HSE06 run on polar Pca2₁ Hf0.5Zr0.5O2 with cation-site La and anion-site H fractions of 3.12% and 1.56% respectively, stress-free, one quasi-random Zr16Hf15LaO63H cell (remark: not checked against measurements) finished: average ion-clamped dielectric constant ε_∞ = 4.56
HSE06 run on P21/c Hf0.5Zr0.5O2 with 12.5% of the cations replaced by Y and 6.25% by Mo, stress-free, one quasi-random Hf13Zr13Y4Mo2O64 cell (remark: not checked against measurements) finished: average ion-clamped dielectric constant ε_∞ = 4.46
PBEsol run on polar orthorhombic (Pca21) HfO2 with Se on 1.56% of the anion sites, stress-free, Hf32O63Se cell (remark: not checked against measurements) finished: average ion-clamped dielectric constant ε_∞ = 5.29
r2SCAN+rVV10 run on tetragonal (P42/nmc) ZrO2 with C on 3.12% of the anion sites and compensating vacancies on 3.12% of the O sites, stress-free, Zr32C2O60 cell (remark: not checked against measurements) finished: average ion-clamped dielectric constant ε_∞ = 5.39
r2SCAN run on P42/nmc ZrO2 with S replacing 1.56% of the anions, stress-free, Zr32O63S cell (remark: not checked against measurements; the tetragonal cell is distorted, and is tetragonal only on average) finished: average ion-clamped dielectric constant ε_∞ = 5.10
PBEsol run on monoclinic (P21/c) Hf0.5Zr0.5O2 with S on 1.56% of the anion sites, stress-free, one quasi-random Hf16Zr16O63S cell (remark: not checked against measurements) finished: average ion-clamped dielectric constant ε_∞ = 5.27
LDA run on polar orthorhombic (Pca21) HfO2 with Ca on 3.12% of the cation sites and Mo on 3.12% of the cation sites, stress-free, one quasi-random Hf30CaMoO64 cell (remark: not checked against measurements) finished: average ion-clamped dielectric constant ε_∞ = 5.31
r2SCAN+rVV10 run on t-phase HfO2 (space group P42/nmc) with 6.25 cation% Y and 3.12 cation% Mo, stress-free, one quasi-random Hf29Y2MoO64 cell (remark: not checked against measurements; the cell is held, and may deform if free) finished: average ion-clamped dielectric constant ε_∞ = 4.79
PBEsol run on t-phase Hf0.5Zr0.5O2 (space group P42/nmc) with 6.25 cation% Ca and 12.5 cation% Ta, stress-free, one quasi-random Hf13Zr13Ta4Ca2O64 cell (remark: not checked against measurements; the tetragonal cell is distorted, and is tetragonal only on average) finished: average ion-clamped dielectric constant ε_∞ = 5.27
LDA run on tetragonal (P42/nmc) Hf0.5Zr0.5O2 with Ge on 6.25% of the cation sites and Ce on 6.25% of the cation sites, stress-free, one quasi-random Hf14Zr14Ge2Ce2O64 cell (remark: not checked against measurements) finished: average ion-clamped dielectric constant ε_∞ = 5.52